Simulation summary

1. Li6Cu5AuAs2OCl2 [P4/mmm]: r2SCAN meta-GGA bulk modulus 52 GPa
2. Hg4Po3Te [P3121]: r2SCAN+rVV10 elastic shear modulus 13 GPa, Young modulus 34 GPa
3. Ni3PdSb3 [P-3m1]: r2SCAN+rVV10 calculated density 9.19 g/cm^3, energy relative to competing phases 90 meV per atom, cohesive energy 4.14 eV per atom, electronic DOS g(EF) 0.43 per eV per atom
4. elemental sulfur [P3221]: r2SCAN+D4 magnetic moment 0.00 μB/atom
5. BaSbS2F [Pnma]: HSE06+D3 magnetic moment 0.00 μB/atom
6. Zr3Pt4Sb4 [Cm]: r2SCAN meta-GGA E_f -1.01 eV per atom
7. SnWO3 [P4/nmm]: r2SCAN+rVV10 calculated density 6.28 g/cm^3, energy relative to competing phases 250 meV per atom, cohesive energy 5.74 eV per atom, electronic DOS g(EF) 0.17 per eV per atom
8. CaZr5C3 [P21/m]: r2SCAN meta-GGA E_f -0.68 eV per atom
9. MnBe4Al [F-43m]: r2SCAN meta-GGA elastic shear modulus 132 GPa, Young modulus 291 GPa
10. ThTcCo [Imma], double counting: fixed, kelvin: 300: PBEsol+DMFT at 300 K with a fixed double counting magnetic-ion contribution to the states at the poorer edge of the DMFT gap (0 if there is no gap or a wide band sets it) 0.00 %
11. SrSc2TiS6 [P63/mcm], NM calculation: r2SCAN meta-GGA atomic volume 24.9 Å³ per atom
12. WIrAl3Si [Amm2]: r2SCAN meta-GGA atomic volume 14.0 Å³ per atom
13. Sc5Nb3Fe6Be9Al [R3m]: DFT (PBEsol) E_f -0.18 eV per atom
14. Hf2W3Mo2Zn [P4/mmm]: the RPA on the bulk modulus (on r2SCAN's orbitals) B_RPA 197 GPa
15. Ba2AgC [Pbam]: r2SCAN meta-GGA E_f -0.08 eV per atom
16. NaScMoO5 [Pna21], NM calculation: r2SCAN meta-GGA E_f -2.64 eV per atom
17. Mg2HfSe4 [Cmmm]: r2SCAN+rVV10 elastic shear modulus 34 GPa, Young modulus 83 GPa
18. CoSn [R-3m]: r2SCAN meta-GGA calculated density 7.53 g/cm^3, energy relative to competing phases 154 meV per atom, cohesive energy 3.84 eV per atom, electronic DOS g(EF) 0.37 per eV per atom
19. FeOsO4 [P21212], double counting: following, kelvin: 600: PBEsol+DMFT at 600 K, paramagnetic Eg (DMFT, paramagnetic) 0.0 eV, largest long-time local moment (z component, paramagnetic DMFT) 4.57 Bohr magnetons, maximum DMFT instantaneous local moment √⟨m_z²⟩ 4.62 Bohr magnetons
20. Pd2AuGaO5 [C2/m]: r2SCAN meta-GGA largest local moment 0.26 Bohr magnetons, spontaneous magnetization 0.02 T, absolute DOS spin polarization at EF 33 %, magnetic energy difference ΔE = E_other − EFM (lowest-energy other order) -7 meV per magnetic atom
21. Rh4GeTe3 [Cmcm]: r2SCAN meta-GGA elastic shear modulus 37 GPa, Young modulus 102 GPa
22. Ba3ScInN4 [P21/m]: r2SCAN+rVV10 magnetic moment 0.00 μB/atom
23. LaYMgO4 [P21/c]: r2SCAN meta-GGA magnetic moment 0.00 μB/atom
24. Fe5Co3Ni2 [R-3m], double counting: fixed, bands: pbesol, kelvin: 600: PBEsol+DMFT at 600 K with a fixed double counting, paramagnetic Eg (DMFT, paramagnetic) 0.0 eV, largest long-time local moment (z component, paramagnetic DMFT) 2.46 Bohr magnetons, maximum DMFT instantaneous local moment √⟨m_z²⟩ 2.71 Bohr magnetons